| compound | space group | case | method | remark | surface energy γ [J/m²] |
|---|---|---|---|---|---|
| (010) orthorhombic La2Au surface | Pnma | - | r2SCAN meta-GGA | - | 0.86 |
| (11-26) rhombohedral ZnSnBiAs surface | R3m | - | r2SCAN+rVV10 | - | 0.51 |
| (100) tetragonal Mg2Rh5SiB2 surface | P4/mbm | - | r2SCAN meta-GGA | - | 2.15 |
| (10-13) trigonal Mn5Co6Ge surface | P-3m1 | - | r2SCAN meta-GGA | - | 2.27 |
| RbTmBr4 | C2/c | (110) surface | r2SCAN+rVV10 | - | 0.08 |
| (100) cubic ScHf3N4 surface | Pm-3m | - | r2SCAN meta-GGA | - | 1.62 |
| (101) monoclinic Lu12Sb3PO28 surface | C2/m | - | r2SCAN meta-GGA | - | 1.17 |
| (100) orthorhombic Ni2Si surface | - | no spin | r2SCAN meta-GGA | - | 1.96 |
| SnSi2O6 | C2/c | (11-1) surface | r2SCAN meta-GGA | - | 1.13 |
| (100) orthorhombic Sr23Hf4OsO32 surface | Cmmm | - | r2SCAN meta-GGA | - | 1.45 |
| (001) orthorhombic Nd2CoC surface | Immm | - | r2SCAN meta-GGA | - | 0.63 |
| (11-20) rhombohedral Mn2Fe5Al surface | R-3m | - | r2SCAN meta-GGA | - | 1.98 |
| (114) tetragonal Mg8Hg4Zn3BeS16 surface | I-4m2 | - | r2SCAN meta-GGA | - | 0.53 |
| (10-10) hexagonal SmPd2Al3 surface | P6/mmm | - | r2SCAN meta-GGA | - | 1.46 |
| (331) cubic Cd2V2O7 surface | Fd-3m | - | r2SCAN meta-GGA | perhaps lowered by a distortion | 0.88 |
| (10-10) hexagonal BaSnGe3O9 surface | P-6c2 | - | r2SCAN meta-GGA | may be polar | 1.35 |